DFT results

The Na_i defect in cubic Ba2NiUO6 (barium nickel uranium oxide) [Fm-3m] was studied in r2SCAN+U (remark: with one Ni atom pushed out of its site), where its single-Na insertion potential equals -1.33 V and its change in cell volume induced by one extra sodium atom equals 25.7 Å³.